At the PET-MAD-S 1.6 (machine-learned potential) level, AlAg2BaSe4 [I222] (remark: doubtful) shows a min. optical phonon freq. at Γ (imag. as negative) of 24.39 cm⁻¹.
According to DFT-PBEsol, Ca4O3F2 [C2/m] has a min. optical phonon freq. at Γ (imag. as negative) of 129.3 cm⁻¹.
At the DFT-PBEsol level, V5Nb3 [Cmmm] shows a min. optical phonon freq. at Γ (imag. as negative) of 24.26 cm⁻¹.
At the SevenNet-0 (machine-learned potential) level, RuRb2Cl5Br [I4mm] shows a min. optical phonon freq. at Γ (imag. as negative) of 19.09 cm⁻¹.
According to rigid-ion Morse (force field), Al2GeO5 [Cmcm] (remark: doubtful: it relaxed to a cell whose proportions differ from the given one's by over 8%) has a min. optical phonon freq. at Γ (imag. as negative) of 100.7 cm⁻¹.
At the DFT-PBEsol level, Zr6NO2 [Pnnm] shows a min. optical phonon freq. at Γ (imag. as negative) of 86.74 cm⁻¹.
According to MACE-MPA-0 (machine-learned potential), scheelite LuNbO4 [I41/a] has a min. optical phonon freq. at Γ (imag. as negative) of 101.7 cm⁻¹.
At the MACE-MPA-0 (machine-learned potential) level, Cu3Pt3Co [R3m] shows a min. optical phonon freq. at Γ (imag. as negative) of 31.00 cm⁻¹.
At the DFT-r2SCAN level, AgAuTe [C2/m] (remark: doubtful: it relaxed to a cell whose proportions differ from the given one's by over 8%) shows a min. optical phonon freq. at Γ (imag. as negative) of 11.26 cm⁻¹.
According to Stillinger-Weber (force field), CdZn4Se4Te [I-4m2] has a min. optical phonon freq. at Γ (imag. as negative) of 50.21 cm⁻¹.
At the PET-OMat-S (machine-learned potential) level, NiPdPtMo [P4mm] shows a min. optical phonon freq. at Γ (imag. as negative) of 96.39 cm⁻¹.
According to DFT-PBEsol, CuK2O2 [I4/mmm] has a min. optical phonon freq. at Γ (imag. as negative) of 88.55 cm⁻¹.
At the PET-OMAD-S (machine-learned potential) level, Al6PAs5 [Cm] shows a min. optical phonon freq. at Γ (imag. as negative) of 69.04 cm⁻¹.
According to PET-OMAD-S (machine-learned potential), InScS2 [R-3m] has a min. optical phonon freq. at Γ (imag. as negative) of 51.39 cm⁻¹.
According to DFT-PBEsol, InNi2Co2Sb [P-6m2] (remark: not the ground state) has a min. optical phonon freq. at Γ (imag. as negative) of 56.89 cm⁻¹.
According to EAM (force field), AlCo2Ti3 [P4/mmm] has a min. optical phonon freq. at Γ (imag. as negative) of 94.94 cm⁻¹.
At the PET-OMAD-S (machine-learned potential) level, VNa2KSe4 [I-42m] shows a min. optical phonon freq. at Γ (imag. as negative) of 38.65 cm⁻¹.
At the DFT-PBEsol level, MnFeAl [I4mm] shows a min. optical phonon freq. at Γ (imag. as negative) of 288.7 cm⁻¹.
At the DFT-PBEsol level, Hg3SnSe4 [I-42m] shows a min. optical phonon freq. at Γ (imag. as negative) of 15.08 cm⁻¹.
At the Stillinger-Weber (force field) level, ordered CdS0.8Se0.2 [I-4] shows a min. optical phonon freq. at Γ (imag. as negative) of 116.7 cm⁻¹.
At the PET-OMat-S (machine-learned potential) level, PtCo2Ir [R-3m] shows a min. optical phonon freq. at Γ (imag. as negative) of 61.14 cm⁻¹.
According to PET-OMat-S (machine-learned potential), Sn6AuNi [R-3] has a min. optical phonon freq. at Γ (imag. as negative) of 40.50 cm⁻¹.
According to PBEsol+SOC, Rh2TaMg [P4/mmm] has a min. optical phonon freq. at Γ (imag. as negative) of 108.2 cm⁻¹.
At the PET-OMAD-S (machine-learned potential) level, Ga4V2Ca [I4/mmm] shows a min. optical phonon freq. at Γ (imag. as negative) of 115.9 cm⁻¹.
At the DFT-PBEsol level, SnGaIrCa [Cmc21] shows a min. optical phonon freq. at Γ (imag. as negative) of 80.36 cm⁻¹.
At the MACE-MPA-0 (machine-learned potential) level, ZnGeN2 [I-42d] shows a min. optical phonon freq. at Γ (imag. as negative) of 159.0 cm⁻¹.
According to DFT-PBEsol, VB3 [C2/m] has a min. optical phonon freq. at Γ (imag. as negative) of 332.0 cm⁻¹.
According to PET-MAD-S 1.6 (machine-learned potential), La3RhAu [Cmcm] has a min. optical phonon freq. at Γ (imag. as negative) of 34.73 cm⁻¹.
According to PET-MAD-S 1.6 (machine-learned potential), InZnPS [R3m] has a min. optical phonon freq. at Γ (imag. as negative) of 63.37 cm⁻¹.
According to DFT-PBEsol, LaMg3Ca2 [P4/mmm] has a min. optical phonon freq. at Γ (imag. as negative) of 78.06 cm⁻¹.
According to DFT-r2SCAN, FeTaGe [P-62m] has a min. optical phonon freq. at Γ (imag. as negative) of -66.78 cm⁻¹.
According to DFT-PBEsol, GaZnAu2Sr [I-4m2] has a min. optical phonon freq. at Γ (imag. as negative) of 54.81 cm⁻¹.